Calculated properties

compound; functional; remark; enthalpy change of the reaction at 298 K [eV]
reaction Mo(CH2CHCH2)Cp(CO)2(g) + 18 N2O(g) → Mo(s) + 10 CO2(g) + 5 H2(g) + 18 N2(g); ωB97M(2) with measured sublimation enthalpies; the same calculation in ωB97M-V missed its lab check; -54.30